Formula; Space group; Case; expt.; Method; Remark; Result
zinc-blende CdTe; F-43m; -; band gap = 1.56 eV (bulk); PBEsol0; -; computed band gap 1.78 eV
Cu2InAlO4; C2/m; -; -; SevenNet-l3i5 (machine-learned potential); -; "shear modulus (Hill average) 51.92 GPa; Young's modulus (Hill average) 139.4 GPa; Poisson's ratio (Hill average) 0.343; longitudinal speed of sound in a polycrystal 6.181 km/s; transverse speed of sound in a polycrystal 3.025 km/s; elastic Debye temperature 439.7 K"
tetragonal ZrGa3 intermetallic; No. 139; (1 0 0) face, 3.9 Å film; -; vdW-DF-cx; doubtful: it includes the strain energy of another functional's geometry; surface energy 1.74 J/m2
MnP-type NiSi; No. 62; (0 0 1) face, 14.0 Å film; -; DFT-PBE; -; surface energy 1.83 J/m2
cuprostibite (Cu2Sb); -; (0 0 1) face, 18.4 Å film; -; r2SCAN+SOC; -; work function 4.54 eV
auricupride (Cu3Au); -; (1 1 1) face, 6.6 Å film; -; DFT-r2SCAN; doubtful; density of states within about 0.2 eV of the Fermi level 0.476 states/eV per atom
Cs2MnS2; Ibam; P substituting for S, 25% P; -; DFT-PBEsol; -; "net spin moment of the cell 9 μB; largest spin moment on one atom 3.826 μB"
tetragonal AlCu intermetallic; No. 123; (1 1 0) face, 11.8 Å film; -; DFT-PBEsol; -; surface energy 1.28 J/m2
orthorhombic GaAl2Sb3 (gallium aluminum antimonide); No. 44; (0 1 0) face, 19.6 Å film; -; DFT-PBEsol; -; "mean distance to the nearest neighbour 2.656 Å; distance between the film's outermost nuclei 17.94 Å; shortest distance between two atoms 2.642 Å"
orthorhombic Si2CN4; No. 41; (1 0 0) face, 13.8 Å film; -; DFT-PBE; -; electron affinity 2.84 eV
CuPt-ordered Ga0.5Al0.5As; No. 160; (11-20) face, 14.0 Å film; -; PW91; -; electron affinity 4.22 eV
rhombohedral ordered In0.5Al0.5P0.5Sb0.5; No. 160; (11-20) face, 8.5 Å film; -; DFT-r2SCAN; -; surface energy 0.63 J/m2
tetragonal ordered Sn0.5Ge0.5; No. 119; -; -; DFT-r2SCAN; -; computed band gap 0.00 eV
orthorhombic ordered Ge0.25Si0.75O2; No. 65; V_O⁰ center (site 3 of 3), 24-atom cell; -; PBE0; -; "computed widest gap near the Fermi level 5.530 eV; computed gap between filled and empty levels 5.530 eV"
hexagonal ordered Hf0.25Zr0.75NbN2; No. 187; -; -; DFT-PBE; -; density of states within about 0.4 eV of the Fermi level 0.368 states/eV per atom
beta-NaS; P63/mmc; (11-20) surface, 11.1 Å film; -; DFT-PBE; -; ionization energy 3.91 eV